First-principles data

1. MoC (space group No. 187), K in solid solution, element-rich limits at μi = μi(pure element) or where a vacancy formation energy reaches zero, other compounds neglected: PBEsol on r2SCAN geometries (remark: the same calculation in r2SCAN missed its lab check; this route is in doubt) equilibrium activation energy for diffusion by the Mo vacancy mechanism, relative to its most stable site (Mo-rich limit) 7.81 eV, Q (V_Mo mechanism, equilibrium, C-rich, from the most stable site) 7.36 eV
2. MoP (space group No. 187), Sc in solid solution, element-rich limits at μi = μi(pure element) or where a vacancy formation energy reaches zero, other compounds neglected: r2SCAN meta-GGA (remark: this method missed its lab check; this route is in doubt) equilibrium activation energy for diffusion by the Mo vacancy mechanism, relative to its most stable site (Mo-rich limit) 6.18 eV, Q (V_Mo mechanism, equilibrium, P-rich, from the most stable site) 4.77 eV